Calculated properties

| Formula | Symmetry | Case | Method | Calculated bandgap [eV] | expt. |
|---|---|---|---|---|---|
| MgSO4 (magnesium sulphate) | No. 63 | [010] axis strained uniaxially by -2.25% | PBE0@PBE | 8.8 | - |
| HfSnS4 | P3m1 | - | HSE06@PBE | 2.0 | - |
| Ti2TaNbSi4 | No. 47 | - | LDA (VWN) | 0.0 | - |
| Sn2Rb2H5Br | No. 123 | lattice parameters set to Rb2Pb2H5Br values | PBE | 0.0 | - |
| Zr5CuSn3 | P63/mcm | - | r2SCAN | 0.0 | - |
| KBiO3 (potassium bismuthate) | No. 221 | lattice parameters set to KNbO3 values | PBEsol | 0.0 | unstrained KBiO3 (phase not stated): band gap = 2.04 eV |
| NiPdFe | No. 44 | - | LDA | 0.0 | - |
| NbMo3C2N2 | Pmm2 | - | PW91 | 0.0 | - |